Q: What does SevenNet-0+D3(BJ) (machine-learned potential) give for a sheet of Ga2SeS (R3m) (2 layers)?
A: The cleavage energy Ecl is 0.31 J m⁻².

Task: estimate the r2SCAN meta-GGA result for Ti2Rh5Cu2Al5 (P4mm) (remark: doubtful: it includes the strain energy of another functional's geometry).
Answer: ΔHf -0.84 eV atom⁻¹

Q: What does DFT (PBE) give for Hf2ZrCN (R3m)?
A: The lattice constant a is 3.285 Å and the c-axis lattice parameter is 23.61 Å.

Q: What does DFT (PBEsol) give for a freestanding sheet of HfPtS₄ (P2/m) (2L)?
A: The ionization energy is 6.11 eV.

Q: What does DFT (PBEsol) give for a neutral Si vacancy defect (VSi) (site 4 of 4) in ordered Zr₀.₅Ti₀.₅Si₂ (Amm2) (54-atom supercell, elemental reference states)?
A: The formation energy is 1.69 eV.

Q: What does MACE-MPA-0+D3(BJ) (machine-learned potential) give for the (11-20) surface of MgCdSe2 (R3m) (8.5 Å film)?
A: The surface energy γ is 0.53 J m⁻².

Q: What does RPBE give for a neutral Yb vacancy defect (VYb) in YbC₆ (P6₃/mmc) (56-atom cell, C-rich growth conditions) (remark: doubtful: it includes the strain energy of another functional's geometry)?
A: The formation energy is -0.94 eV.

Q: What does r2SCAN meta-GGA give for Mo (Im-3m)?
A: The D(E) averaged from about 0.4 eV below to about 0.4 eV above EF is 0.606 states/eV per atom, the isotropic shear modulus μ (Hill approximation) is 118.2 GPa, the VRH-averaged elastic modulus E is 309.7 GPa, the single-crystal elastic constant C11 is 487.4 GPa, the single-crystal elastic constant C12 is 165.0 GPa and the single-crystal elastic constant C44 is 95.82 GPa.
Experiment gives it a shear modulus of 125.6 GPa (bcc, polycrystal, 298 K), a Young's modulus of 324 GPa (bcc, 298 K), a C11 of 460 GPa (single crystal, 293 K, ultrasonic), a C12 of 176 GPa (bcc, single crystal, 298 K) and a C44 of 110 GPa (bcc).

Q: What does r2SCAN meta-GGA give for a (111) thin film of NiAg₃ (slab thickness of about 9 Å) (remark: doubtful)?
A: The D(E) averaged from about 0.2 eV below to about 0.2 eV above EF is 0.479 states/eV per atom.

Task: estimate the DFT (PBEsol) result for the (0001) surface plane of rh-In₂O₃ (thickness t = 4.9 Å).
Answer: surface energy γ 1.25 J m⁻²

Task: estimate the DFT-LDA result for Sn4Pt4S4SbSe11 (P3m1).
Answer: D(E) averaged from about 0.4 eV below to about 0.4 eV above EF 0.304 states/eV per atom

Q: What does rev-vdW-DF2 give for Br substituting for S (next to 1 Zr) in Pb2ZrTiO4S2 (I4mm) (1 in 6) (remark: doubtful: it includes the strain energy of another functional's geometry)?
A: The ΔE_sub is 0.83 eV.